Calculated properties

freestanding HfO2 membrane with (101) faces and 6 cation layers, derived from the tetragonal P42/nmc polymorph, indexed on a 3.6 × 3.6 × 5.2 Å cell, with 2 H2O taken up on each face, doped with 2 La for Hf and 1 O vacancy per 45 Å² cell, dopants in the second cation layer at the face with the lower vacuum level before doping | r²SCAN+rVV10 (remark: not checked against measurements) | mean effective coordination number of La 7.15 | mean bond length of La 2.462 Å | mean Bader charge of La 2.16 e | shortest distance from La to La 3.60 Å | shortest distance from La to O vacancy 1.85 Å | mean change in the bond vectors far from the dopants 0.13 Å